Simulation summary

rev-vdW-DF2 run on Sr2ZnGa4Ge3 (P-4m2), neutral Zn interstitial, 40-atom cell finished: electronic density of states near the Fermi level (within about 0.4 eV) = 0.330 states/eV per atom
r2SCAN+SOC run on cubic HfTiNi4 (#216), neutral titanium-on-nickel antisite, 24-atom cell finished: electronic density of states near the Fermi level (within about 0.4 eV) = 0.974 states/eV per atom
hybrid DFT (HSE06) run on orthorhombic Ta3Nb5P8 (#38), neutral phosphorus-site vacancy (site 3 of 6), 32-atom cell finished: computed electronic gap between occupied and empty levels = 0.000 eV
OFR2 run on tetragonal La5AgSn2 (#139) finished: electronic density of states near the Fermi level (within about 0.4 eV) = 1.098 states/eV per atom